First-principles data

With VASP (PBEsol, Makov-Payne), we obtain for threefold F beside Y in HfO2, 3 nm on 1.4 nm of SiO2 an EB of 0.518 eV, a log10 of the threshold voltage shift in mV of -0.684, a log₁₀[Jg/(A/cm²)] of -3.99 and a log₁₀ RTN (µV) of 2.25.